First-principles data

Q: What does scalar-relativistic r²SCAN give for a two-atom system of uncharged Ni and As in free space (collision treated classically, repulsive wall only, lowest state found, as a function of relative translational energy) (remark: not checked against measurements)?
A: The elastic momentum-transfer cross section Q_m at 100 eV is 3.55 Å², the elastic momentum-transfer cross section Q_m at 300 eV is 2.29 Å², the elastic momentum-transfer cross section Q_m at 1000 eV is 1.25 Å² and the elastic momentum-transfer cross section Q_m at 3000 eV is 0.631 Å².

Q: What does scalar-relativistic MP2 give for a two-atom system of uncharged Mg and Zr in free space (collision treated classically, repulsive wall only, lowest state found, as a function of relative translational energy) (remark: not checked against measurements; less sure, as one determinant describes the pair poorly)?
A: The elastic momentum-transfer cross section Q_m at 100 eV is 3.73 Å², the elastic momentum-transfer cross section Q_m at 300 eV is 2.04 Å², the elastic momentum-transfer cross section Q_m at 1000 eV is 0.992 Å² and the elastic momentum-transfer cross section Q_m at 3000 eV is 0.462 Å².